Calculated properties

m-ZrO2 (-101) slab in vacuum (P21/c, 8 cation layers), HF coverage of 1 per 35 Å² on each side; one-shot HSE06 on r2SCAN+rVV10 orbitals and geometries (remark: not checked against measurements); surface energy (mean of both faces, relative to the crystal and free HF at 0 K): 0.28 J/m2; energy relative to the bulk monoclinic (P21/c) phase and free HF at 0 K: 77.3 meV per cation; energy change from the bare film (per HF taken up, negative if favorable): -2.401 eV